Crystal; Case; Theory; Remark; Lowest eigenvalue of the elastic dipole tensor in charge state 0 (positive for lattice expansion) [eV]; Middle principal value of the elastic dipole tensor Pij at q = 0 (positive = expands the crystal) [eV]; Largest principal value of the elastic dipole tensor in charge state 0 (positive for lattice expansion) [eV]
monoclinic gallium(III) oxide; defect pair of a vacant O site and S substituting for O, lowest-energy structure taken separately for each charge; hybrid DFT (HSE06); not checked against measurements; 1.3; 7.7; 14.7